First-principles data

- TaV₂Co₅ (space group I4/mmm, #139): r2SCAN meta-GGA Ta 5d PDOS at EF (states/eV/Ta atom) 0.94, V 3d PDOS at EF (states/eV/V atom) 1.17, Co 3d PDOS at EF (states/eV/Co atom) 0.37
- SrAgZnSi2 (space group I-4m2): r2SCAN meta-GGA bare plasma frequency ωpl 4.73 eV, root mean square (RMS) electron velocity on the Fermi surface 8.70 ×10⁵ m/s, ρλ 19.6 ×10⁻¹⁶ Ω m², smallest intraband plasma frequency 4.33 eV, maximum plasma frequency 4.92 eV, ρλ along the most favorable axis 18.9 ×10⁻¹⁶ Ω m²